Calculated properties

- monoclinic HfO$_{2}$, Zr-Zr pair (ZrHf–ZrHf), charge -1, spin 1/2, about C1 symmetry, nucleus: O with 2 Hf at 2.11 to 2.25 Å and 2 Zr at 2.15 to 2.21 Å, 2.21 Å from the atom with the most spin: r²SCAN on HSE06 geometries ¹⁷O quadrupolar coupling constant C$_{Q}$ 0.34 MHz, Voronoi spin population of the atom 0.071 electrons